monoclinic AlNb4Ta (C2/m, #12) / DFT (r2SCAN) / ε_1 at 633 nm -7.6 / Im(ε) at 633 nm 28
tetragonal AlGa2Pd5Ca2 (P4/mbm, #127) / DFT (r2SCAN) / product of resistivity and electron mean free path along the least favourable axis 21.7 ×10⁻¹⁶ Ω m²